Simulation summary

DFT (r2SCAN) predicts that Y5Rh2 (C2/c) has a formation energy per atom of -0.59 eV per atom.
DFT (r2SCAN) predicts that Ag1 Cd1 F6 (P-1) has a formation energy per atom of -1.51 eV per atom.
DFT (r2SCAN) gives orthorhombic Mn$_{4}$ZnGa$_{3}$ (Pmmm) a formation energy per atom of -0.20 eV per atom.
DFT (r2SCAN) predicts that tetragonal Ba$_{3}$ScZn$_{4}$ (P4/mmm) has a formation energy per atom of -0.14 eV per atom.
r²SCAN+rVV10 predicts that tetragonal K$_{5}$AgO$_{2}$Te (P4/mmm) has a formation energy per atom of -1.16 eV per atom.
r²SCAN+rVV10 gives triclinic Rb$_{2}$TiSe$_{3}$ (P$\bar{1}$) a formation energy per atom of -1.45 eV per atom.
DFT (r2SCAN) gives TlSrO2Cl (P21/m) a formation energy per atom of -1.84 eV per atom.
r²SCAN+U predicts that rhombohedral CsCeIn$_{2}$Cl$_{6}$ (R3) has a formation energy per atom of -1.90 eV per atom.
DFT (r2SCAN) predicts that tetragonal FeNi$_{4}$Pt$_{4}$ (I4/mmm) has a formation energy per atom of -0.13 eV per atom.
DFT (r2SCAN) predicts that monoclinic Ag$_{2}$CuRhF$_{6}$ (P2$_{1}$/c) has a formation energy per atom of -1.46 eV per atom.
r²SCAN+rVV10 gives LiBaLaS3 (Pnma) a formation energy per atom of -2.30 eV per atom.
r²SCAN+rVV10 gives monoclinic KLiScCl$_{5}$ (C2/c) a formation energy per atom of -2.36 eV per atom.